{"compound": "one In atom on free-standing pristine monolayer h-BN", "method": "rev-vdW-DF2 on r2SCAN+rVV10 geometries", "remark": "not checked against measurements", "cross-layer diffusion barrier starting at the landing site [eV]": 8.98}
{"compound": "lone indium adatom on suspended monolayer 1H-TaS₂ with one oxygen dopant replacing an S atom of the upper face", "method": "rev-vdW-DF2", "remark": "not checked against measurements", "out-of-plane diffusion barrier across the sheet from the top side, from the landing site [eV]": 5.22, "bottom-to-top penetration barrier (Eb) from the as-landed adsorbed state [eV]": 5.15}
{"compound": "one Na atom on free-standing monolayer 1H-MoS2 with two neighbouring empty S columns", "method": "RPBE on r2SCAN+rVV10 geometries", "remark": "not checked against measurements", "cross-layer diffusion barrier starting at the landing site [eV]": 4.11}
{"compound": "single aluminum atom on free-standing graphene with a V6 hexavacancy (one ring)", "method": "r2SCAN+rVV10", "remark": "not checked against measurements; the atom falls into the opening, which then holds it; leaving the opening costs more", "cross-layer diffusion barrier starting at the landing site [eV]": 0.00}
{"compound": "Bi adatom on substrate-free graphene with a V2 (divacancy) defect", "method": "HSE06+rVV10 on r2SCAN+rVV10 geometries", "remark": "not checked against measurements; leaving the opening costs more", "cross-layer diffusion barrier starting at the landing site [eV]": 2.31}
{"compound": "single Rh atom on unsupported 1H-phase MoTe₂ monolayer with one Mo atom removed", "method": "r2SCAN+rVV10", "remark": "not checked against measurements; a trap on the path costs more to leave; leaving the opening costs more", "cross-layer diffusion barrier starting at the landing site [eV]": 0.65}
{"compound": "Al adatom on suspended single-layer 1H-MoS₂ with a single Re_Mo substitution", "method": "HSE06+rVV10 on r2SCAN+rVV10 geometries", "remark": "not checked against measurements", "cross-layer diffusion barrier starting at the landing site [eV]": 2.53}
{"compound": "one Sn atom on free-standing pristine monolayer 1T-ZrS2", "method": "HSE06+rVV10 on r2SCAN+rVV10 geometries", "remark": "not checked against measurements; assumes that the spin changes freely", "cross-layer diffusion barrier starting at the landing site [eV]": 3.83}
{"compound": "lone lithium adatom on suspended monolayer 1H-WSe₂ with one oxygen dopant replacing an Se atom of the upper face", "method": "HSE06+rVV10 on r2SCAN+rVV10 geometries", "remark": "not checked against measurements", "out-of-plane diffusion barrier across the sheet from the top side, from the landing site [eV]": 3.83, "bottom-to-top penetration barrier (Eb) from the as-landed adsorbed state [eV]": 3.31}
{"compound": "one Mo atom on free-standing monolayer 1H-MoS2 with a vacancy of one Mo and three of its S neighbours (cut from the upper face)", "method": "HSE06+rVV10 on r2SCAN+rVV10 geometries", "remark": "not checked against measurements; a lower path may be missing; leaving the opening costs more", "out-of-plane diffusion barrier across the sheet from the top side, from the landing site [eV]": 1.26, "bottom-to-top penetration barrier (Eb) from the as-landed adsorbed state [eV]": 1.37}
{"compound": "Mg/1T-HfSe₂ monolayer with one upper-face Se monovacancy (one Mg atom, no substrate)", "method": "HSE06+rVV10 on r2SCAN+rVV10 geometries", "remark": "not checked against measurements; may not be converged", "out-of-plane diffusion barrier across the sheet from the top side, from the landing site [eV]": 2.76, "bottom-to-top penetration barrier (Eb) from the as-landed adsorbed state [eV]": 1.64}
{"compound": "Al adatom on a free-standing 1H-MoSe₂ monolayer with a V_Se2 column vacancy (top and bottom Se of the same column missing)", "method": "rev-vdW-DF2 on r2SCAN+rVV10 geometries", "remark": "not checked against measurements", "cross-layer diffusion barrier starting at the landing site [eV]": 1.65, "permeation barrier across the sheet, referenced to the lowest-energy site [eV]": 1.51}
{"compound": "single Ti atom on suspended pristine single-layer h-BN, 4% biaxial tension applied", "method": "HSE06+rVV10 on r2SCAN+rVV10 geometries", "remark": "not checked against measurements; assumes that the spin changes freely", "cross-layer diffusion barrier starting at the landing site [eV]": 3.37}
{"compound": "single Pd atom on unsupported 1H-phase MoSe₂ monolayer with a pore left by removing one Mo and its full shell of six Se", "method": "r2SCAN+rVV10", "remark": "not checked against measurements; the empty opening is metastable; leaving the opening costs more", "cross-layer diffusion barrier starting at the landing site [eV]": 0.76}
{"compound": "one K atom on free-standing monolayer 1H-MoS2 with a 21.8° tilt boundary of pentagons and heptagons, with S-S bonds", "method": "r2SCAN+rVV10", "remark": "not checked against measurements; assumes that the spin changes freely", "cross-layer diffusion barrier starting at the landing site [eV]": 6.87}
{"compound": "one Mg atom on a free-standing 1H-MoSe₂ monolayer with an Se tetravacancy, two adjacent sites vacant in both the top and bottom faces", "method": "r2SCAN+rVV10", "remark": "not checked against measurements; assumes that the spin changes freely; leaving the opening costs more", "cross-layer diffusion barrier starting at the landing site [eV]": 0.54, "permeation barrier across the sheet, referenced to the lowest-energy site [eV]": 0.65}